Simulation summary

Crystal  System  Functional  Remark  Gallium-71 quadrupolar coupling C_Q [MHz]
a-Ga-Zn-O (cation ratio Ga:Zn = 2:1)  Ga atom (bonded to 5 O; 3.13 Å from the defect) at interstitial H (charge -1; as H on metal; nearest metals Ga at 1.6 Å, Zn at 2.1 Å, Ga at 2.3 Å, Ga at 2.9 Å and Ga at 3.1 Å)  LAK on r2SCAN geometries  such values missed their lab check; a learned potential made the glass; usually not the lowest form at this charge; includes a lasting rearrangement of the glass; the sign means little, as η is near 1  -24.2